Simulation summary

hydroxylated α-Al2O3(0001) (15.3 bridging OH/nm²), surface O atom (bonded to H and 2 Al, and to In of the adsorbate; donating 2 H bonds to O; level with the adsorbate-free surface's top heavy atom; one of 2 alike) beside intact adsorbed InCl3, θ = 0.73 nm⁻² by r2SCAN ΔSCF on r2SCAN+rVV10 geometries (remark: its lab check passed, but had no case like this) → core-level O 1s binding energy (from the vacuum level of the adsorbate-free surface, calibrated to one measured line) 535.97 eV, core-level O 1s binding-energy shift (relative to the substrate's own line) 1.73 eV, initial-state part of the O 1s shift (relative to the substrate's own line) 1.31 eV, final-state (screening) part of the O 1s shift (relative to the substrate's own line) 0.42 eV
hydroxylated (001) face of monoclinic-phase HfO2 bearing 7.6 bridging OH groups per square nanometer, surface O atom (bonded to 2 Hf, and to Hf of the adsorbate; 0.7 Å below the adsorbate-free surface's top heavy atom) beside the adsorbed product of the step O-H* + HfCl4 → O-HfCl3* + HCl, θ = 0.95 nm⁻² by HSE06 ΔSCF on r2SCAN+rVV10 geometries (remark: its lab check passed, but had no case like this; the product may have lower forms) → core-level O 1s binding energy (from the vacuum level of the adsorbate-free surface, calibrated to one measured line) 535.03 eV, core-level O 1s binding-energy shift (relative to the substrate's own line) -0.28 eV
amorphous SiO2 with 4.1 OH per nm², O atom (in C4H10AlO; bonded to C and Al; accepting an H bond from O) of reacted AlMe2(OiPr) (split into C4H10AlO (on O) and CH3 (on Si)), coverage 0.69 per nm² by HSE06 ΔSCF on r2SCAN+rVV10 geometries (remark: its lab check passed, but had no case like this; one small patch, and a learned potential made the glass; the surface is metastable, as it has a lower form; other products may be lower) → core-level O 1s binding energy (from the vacuum level of the adsorbate-free surface, calibrated to one measured line) 537.41 eV, core-level O 1s binding-energy shift (relative to the substrate's own line) -0.76 eV